DFT results

gaseous Co(SiH3)(CO)⁺, doublet, cation of: carbonyl(silyl)cobalt | ωB97X-D3(BJ) | Co–Si distance: 2.165 Å | Co–C distance: 1.871 Å | angle C-Co-Si: 116 degrees
gaseous Co(SiH3)(CO)4⁻, doublet, anion of: tetracarbonyl(silyl)cobalt | ωB97X-D3(BJ) | Co–Si distance: 2.291 Å | shortest distance from the central cobalt atom to a ligand carbon atom: 1.762 Å | largest Co–C separation between centre and ligand: 2.035 Å | smallest C–Co–C bond angle: 91 degrees | largest carbon–cobalt–carbon bond angle: 120 degrees | narrowest C–Co–Si angle: 86 degrees
gaseous Co(SiH3)(CO), name: carbonyl(silyl)cobalt | ωB97X-D3(BJ) | Co–Si distance: 2.394 Å | Co–C distance: 1.866 Å | angle C-Co-Si: 179 degrees